First-principles data

r²SCAN run on BiGaO3 in Pnma finished: avg. Bader vol. (Bi) = 16.2 Å^3, avg. Bader vol. (Ga) = 6.9 Å^3, avg. Bader vol. (O) = 11.7 Å^3
r2SCAN+U run on O12V5 in C2 finished: avg. Bader vol. (V) = 7.4 Å^3, avg. Bader vol. (O) = 16.3 Å^3